Simulation summary

- B1 MgO, lithium–gallium complex (Li_Mg–Ga_Mg), charge-state-specific ground-state geometry: HSEsol (remark: the pair may not be bound; not checked against measurements) transition level above valence band (0/-2) 6.25 eV, pressure coefficient of the transition level's height above the valence band (0/-2) 56 meV/GPa, pressure coefficient of the transition level's depth below the conduction band (0/-2) 7 meV/GPa
- gallium vacancy near the interface of SiO₂ with the two polar faces of Al₀.₂₅Ga₀.₇₅N, interface 1 (SiO₂ against metal-polar (0001) Al₀.₂₅Ga₀.₇₅N), 5.8 Å into Al₀.₂₅Ga₀.₇₅N, bonded to 4 N: DFT-HSE06 (remark: one site in one model) net spin moment (charge state 0) 3 μB, shortest distance across the vacancy, N-N (charge state 0) 3.46 Å, largest Hirshfeld spin of one atom, on N (charge state 0) 0.73 μB
- zero-bias MIM junction of FE Hf₀.₅Zr₀.₅O₂(001) (Pca2_1) with Mo(110) on both sides, 8 cation planes thick, ordered alloy, bcc Mo strained to fit the film, abrupt single-domain model, polarization counted from cubic fluorite, with Ru in place of the metal of the electrode's first plane at its top interface, at the bottom electrode: RPBE on r2SCAN+rVV10 geometries (remark: the same calculation in r2SCAN+rVV10 missed its lab check; an electrode reconstructed; includes any change in the interface's bonding) change in the electron barrier on polarization switching (pointing away from the electrode minus toward it) 0.21 eV
- clean Co(0001) single-crystal surface, ordered monolayer of the sulfonic acid C10H5F17O3S (R-SO3H → RSO3* + ½ H2, R = 1H,1H,2H,2H-perfluorodecyl), 3.17 × 10¹⁴ molecules/cm², 1 per cell: rev-vdW-DF2 (remark: this kind of calculation missed its lab check; such tilts were far too large) tilt of the tails from the surface normal 40 degrees
- non-crystalline In–Ga–Zn oxide with [In]:[Ga]:[Zn] = 1:3:2, O atom (neighbours Ga at 1.83 Å (which has 4 O), Ga at 1.83 Å (4 O), Zn at 1.92 Å (4 O)), quenched, defect-free, sample ID 8, 1 eV broadening applied, energy calibrant: measured ZnO peak: LAK with a full core hole on r2SCAN geometries (remark: such values missed their lab check; a learned potential made the glass) onset of the O K-edge absorption (where the cross-section reaches 0.25 Mb) 532.96 eV, centroid of the O K-edge absorption (over 528 to 548 eV) 538.60 eV, peak energy of the O K-edge absorption (1st of 2 peaks) 536.8 eV, peak energy of the O K-edge absorption (2nd of 2 peaks) 545.2 eV
- Ge(111):H (1 H per top Ge), etch step (*Ge)SiBr3 + HF(g) → *GeH + SiBr3F(g) (HF breaking the last Si-Ge back bond), 1.25 nm² supercell: transition-state theory on HSE06-D3(BJ)//r2SCAN+rVV10 (remark: r2SCAN+rVV10 missed its lab check on barriers) log10 of the rate of crossing the barrier in s⁻¹ (from the gas at 1 Torr, per free site, 25 °C) -27.3, log10 of the rate of crossing the barrier in s⁻¹ (from the gas at 1 Torr, per free site, 250 °C) -14.5, log10 of the rate of crossing the barrier in s⁻¹ (from the gas at 1 Torr, per free site, 600 °C) -7.5, log10 of the rate constant of crossing the barrier in s⁻¹ (from the adsorbed state, 25 °C) -21.4, log10 of the rate constant of crossing the barrier in s⁻¹ (from the adsorbed state, 250 °C) -7.4
- freestanding (011)-oriented ZrO₂ thin film 8 cation layers thick, cut from the ferroelectric orthorhombic Pca2_1 phase, bulk P along [001], H₂O surface density of 5 per 38 Å² on each of the two faces: r2SCAN+rVV10 (remark: this method missed its lab check; includes the effect of the field from its faces' net charge; the bare film is only metastable) energy change from the bare film (per H2O taken up, negative if favorable) -1.221 eV
- monoclinic HfO₂, tungsten–sulfur complex (W_Hf–S_O), charge-state-specific ground-state geometry: DD-r2SCAN (remark: the supercell may bias an open shell's anisotropy; not checked against measurements) slope of the formation energy with tensile biaxial strain in the (001) plane (charge +1, Fermi level at the valence band top) -99 meV/%, slope of the formation energy with tensile strain under uniaxial stress along [100] (charge +1, Fermi level at the valence band top) 12 meV/%
- V2N (P-31m), interstitial O, most stable site, O taken from O2 gas: RPBE on rescaled r2SCAN geometries (remark: not checked against measurements) solution energy (without zero-point energy) -1.64 eV, solution energy (with zero-point energy from r2SCAN) -1.60 eV
- CuInP₂S₆-type monolayer of CuAlP₂S₆, up-polarized, optimized from a polar initial structure: DFT (LDA) (remark: not checked against measurements; another form is lower than the polar one) valence band maximum relative to the vacuum above -5.839 eV, conduction band minimum relative to the vacuum above -3.556 eV
- SiHBr₃* dissociation to SiHBr₂* and Br* on Mo/Si-terminated t-MoSi₂(110): rev-vdW-DF2 (remark: it probably has a faster way to split; the saddle is mainly another motion than the bond's breaking; further bonds break past the saddle) Si-Br distance in the transition state (breaking bond) 2.56 Å, magnitude of the transition state's imaginary frequency (rigid slab) 111 cm-1, net Bader charge on the adsorbate in the transition state -0.91 e, zero-point correction to the forward barrier -0.03 eV
- rhombohedral AlLaO₃ (R3̄c, #167), erbium dopant on a lanthanum site (Er_La): DD-RSH-CAM (remark: this charge state isn't settled) distance from the Er atom to its nearest neighbour, O (charge +2) 2.32 Å, displacement of the Er atom from the lattice site (charge +2) 0.33 Å, distance from the Er atom to its nearest neighbour, O (charge 0) 2.38 Å, displacement of the Er atom from the lattice site (charge 0) 0.07 Å
- Si–Ge bond cleavage in SiH₂(GeH₃)-GeH₃ (a cluster model of SiGe) by HF in aqueous solution, 2 added explicit waters, c(etchant) = 1 mol/L, along the associative path: LC-ωPBE-D3(BJ)/SMD//B3LYP-D4 (remark: this method missed its lab check; ωB97M-V's barriers for Ge and SiGe are far above those from measured etch rates) Gibbs energy barrier at 25 °C (largest rise from the reactants or any minimum reached first) 118.9 kJ/mol, log10 of the Eyring rate per bond in s⁻¹ (25 °C, 1 mol/L of etchant) -8.0
- amorphous Ga-Zn oxide (Ga:Zn = 5:1), Ga atom (bonded to 5 O; to 4 O without the defect; 2.71 Å from the defect) at interstitial H (charge -1; as a hydroxyl; nearest metals Zn at 2.3 Å, Ga at 2.3 Å, Ga at 2.4 Å, Ga at 2.7 Å and Ga at 3.0 Å): HSE06 on r2SCAN geometries (remark: such values missed their lab check; a learned potential made the glass; metals trap two of the electrons; includes a lasting rearrangement of the glass) quadrupole coupling C_Q of ⁷¹Ga -22.5 MHz
- third transition state in the aqueous cleavage of the Si-O bond of Si(CF3)(OH)2-OSiH3 (a cluster model of a low-k film or a silane's monolayer) by HF with H3O⁺, 3 further explicit waters, etchant at 1 mol/L, its parts already together, associative path; at this point: Si-O breaks: ωB97M-V/SMD//B3LYP-D4 Si-O Wiberg bond order (bond to the leaving group) 0.20, intrinsic atomic orbital charge on the central Si 1.80 e, intrinsic atomic orbital charge on the leaving O -0.86 e
- non-crystalline In–Ga–Zn oxide with [In]:[Ga]:[Zn] = 1:1:4, O atom (bonded to 1 In and 3 Zn; 3.57 Å from the defect) at interstitial H (charge +1; as a hydroxyl; nearest metals Zn at 2.3 Å, Ga at 2.6 Å, Ga at 2.7 Å, In at 2.9 Å and Zn at 2.9 Å): DFT-r2SCAN (remark: such values missed their lab check; a learned potential made the glass; the sign means little, as η is near 1) quadrupole coupling C_Q of ¹⁷O 2.80 MHz, field-gradient asymmetry η 0.98
- NiAl (Pm-3m), under a constant hydrostatic tension of 2 GPa, in tension along [100], other stresses relaxed, stress and strain counted from the hydrostatic state: DFT-r2SCAN (remark: past the first instability in r2SCAN) distance between the Ni-Ni neighbours that the load stretches most (at 40% tensile strain) 4.020 Å, distance between the Ni-Ni neighbours that the load stretches most (at 42.5% tensile strain) 4.092 Å, distance between the Ni-Ni neighbours that the load stretches most (at 45% tensile strain) 4.163 Å, distance between the Ni-Ni neighbours that the load stretches most (at 47.5% tensile strain) 4.235 Å, distance between the Ni-Ni neighbours that the load stretches most (at 50% tensile strain) 4.307 Å, distance between the Ni-Ni neighbours that the load stretches most (at 52.5% tensile strain) 4.379 Å
- amorphous In-Ga-Zn oxide (In:Ga:Zn = 1:4:1), Ga atom (neighbours O at 1.83, 1.84 and 1.89 Å; H at 1.56 Å; nearest metal Ga at 3.12 Å; 1.5 Å from the defect) at an O vacancy holding two H (charge +2; as one H on metal and a hydroxyl; the missing O was bonded to 3 Ga; nearest metals Ga at 1.5 Å, Zn at 2.9 Å, Ga at 3.0 Å, Ga at 3.0 Å and Ga at 3.0 Å): r2SCAN ΔSCF (remark: not checked against measurements; a learned potential made the glass; includes a lasting rearrangement of the glass; without the cell's charged background, about 0.2 eV higher per unit of positive charge) core-level Ga 2p binding-energy shift (relative to its element's mean in the defect-free film) -0.31 eV
- bare α-Al2O3(0001), surface O atom (bonded to 3 Al, and to Si of the adsorbate; 0.1 Å below the adsorbate-free surface's top heavy atom; one of 2 alike) beside the adsorbed product of the step SiH3* → SiH2* + H* (earlier: SiH3(NiPr2) dissociates at its bond to NiPr2), coverage 0.73 per nm²: r2SCAN ΔSCF on r2SCAN+rVV10 geometries (remark: its lab check passed, but had no case like this; the product may have lower forms) core-level O 1s binding energy (from the vacuum level of the adsorbate-free surface, calibrated to one measured line) 536.22 eV, core-level O 1s binding-energy shift (relative to the substrate's own line) 0.89 eV, initial-state part of the O 1s shift (relative to the substrate's own line) 0.75 eV, final-state (screening) part of the O 1s shift (relative to the substrate's own line) 0.14 eV
- gas-phase dissociative ionization e⁻ + NbF5(NHMe2) → NbF5⁺ + HNMe2 + 2 e⁻: r2SCAN-D4//ωB97X-D3(BJ) (remark: not checked against measurements) thermochemical threshold energy at 0 K 14.55 eV
- bilayer of H-WSTe (Te-W-S from the bottom) on H-WSTe (S-W-Te from the bottom) in AbA BaB stacking, stacking sequence read from the bottom up, capital letters denote anions: rev-vdW-DF2 with spin-orbit coupling (remark: not checked against measurements) valence band maximum relative to the vacuum above (at Γ) -5.869 eV, share of the valence band maximum on layer 1 from the bottom 50 %, share of the valence band maximum on layer 2 from the bottom 50 %, conduction band minimum relative to the vacuum above (at 0.59 of the way from Γ to K) -4.897 eV, share of the conduction band minimum on layer 1 from the bottom 50 %, share of the conduction band minimum on layer 2 from the bottom 50 %
- wurtzite AlN, hydrogen–titanium complex (Hᵢ–Ti_Al), charge +1, spin 1/2, about Cs symmetry, nucleus: Al with 4 N at 1.89 to 1.90 Å, 3.2 Å from the atom with the most spin, mean of 2 alike: PBEsol on HSE06 geometries (remark: this charge is never the stable one; the isotropic part lacks core polarization) isotropic ²⁷Al hyperfine coupling a 4.44 MHz, axial ²⁷Al hyperfine coupling b (A∥ = a + 2b) 0.74 MHz
- S in place of one Ti atom 4.2 Å below the Si-terminated C49-TiSi2(021) surface, axes a < c < b, S relaxes off the site: BEEF-vdW on rescaled rev-vdW-DF2 geometries (remark: the same calculation in rev-vdW-DF2 missed its lab check on pure metals; the real surface would probably be partly covered by its own adatoms; reference state: metastable, as a structure with a displaced host atom lies lower) segregation energy (from the like site 4.5 Å deep, negative if this site is favored) 0.40 eV
- intermediate in the aqueous cleavage of the Ti-N bond of Ti(OOH)(OH)2-NHTi(OH)3 (a cluster model of titanium nitride in peroxide) by HF, 3 further explicit waters, etchant at 1 mol/L, a path on which the metal first binds the new group; at this point: with the bond whole and a new group other than water on the metal: B3LYP-D4/C-PCM angle between the new bond and the bond to the leaving group 90 degrees
- ordered In₀.₇₅Al₀.₂₅As (P4̄3m, #215), platinum dopant on an aluminum site (Pt_Al), atomically ordered alloy, each species in equilibrium with its pure elemental phase: DFT-HSE06 (remark: a hybrid suits this metal reservoir poorly; not checked against measurements) formation energy with Fermi level at valence band top (charge +2) 1.95 eV, formation energy with Fermi level at valence band top (charge -1) 3.15 eV
- uncovered (111) face of copper, C atom (bonded to 2 H, C and P) of intact adsorbed BuPO3H2, surface coverage 0.67 nm⁻²: r2SCAN+rVV10 shortest bond length C-H 1.09 Å, longest bond length C-H 1.10 Å, bond length C-C 1.53 Å, bond length C-P 1.78 Å, height above the adsorbate-free surface's top heavy atom 3.5 Å
- Si2N2O (Cmc21), Cu on Si's site, net spin 2 μB at charge -1 and 1 μB at charge -2: DD-r2SCAN (remark: such values missed their lab check) emission width at 0 K (electron capture at charge -1) 0.59 eV, emission width at 0 K (hole capture at charge -2) 0.57 eV
- an adlayer of Cp on Al-terminated Ni2Al3(10-11), 1.93 nm² cell: r2SCAN+rVV10//rev-vdW-DF2 (remark: not checked against measurements) mean formation energy per adsorbate (3.6 per nm², against CH4(g) and H2(g)) 5.70 eV, mean formation energy per adsorbate (4.1 per nm², against CH4(g) and H2(g)) 5.91 eV, mean formation energy per adsorbate (5.2 per nm², against CH4(g) and H2(g)) 6.32 eV
- 4H-CSi (P6₃mc, #186), fluorine–carbon complex (F_C–C_Si), 4H polytype, charge state +2, point group Cs: DFT-r2SCAN mean distance from C to 3 C neighbours (for the defect's C) 1.570 Å, mean distance from F to 2 Si neighbours (for the defect's F) 1.900 Å, net spin moment 1 μB
- the reaction SiH3N(CH3)2* → SiH2N(CH3)2* + H* on Si-terminated tetragonal WSi2(112) precovered with 18.5 W per nm², 1.24 nm² cell: harmonic transition-state theory on r2SCAN+rVV10//rev-vdW-DF2 (remark: the same calculation in rev-vdW-DF2 missed its lab check on clean surfaces' barriers; the saddle has no imaginary mode on a rigid slab; the layer is metastable; may be too fast, as any rise to the separated fragments isn't counted) log10 of the reaction probability per collision from the gas (300 °C) 0.0
- C on O's site with added F near the interface of amorphous SiO₂ on amorphous InGaZnO₄ (model 2), 3.7 Å from interface 1 on the amorphous InGaZnO₄ side: TASK (remark: one site in one model; shallow levels aren't counted; includes a wider rearrangement of the stack) stable charge with the Fermi level at the VBM of amorphous InGaZnO4 5 e, stable charge with the Fermi level at the CBM of amorphous InGaZnO4 1 e
- diamond cubic Si (Fd3̄m, #227), silicon–arsenic complex (Siᵢ–As_Si), M_tot = 1 μ_B at q = 0, M_tot = 0 μ_B at q = -1: DFT-r2SCAN (remark: it has rearranged away from the named sites) mass-weighted displacement ΔQ between the charge states (0/-1) 5.61 amu^½ Å, largest displacement of an atom between the charge states (0/-1) 0.61 Å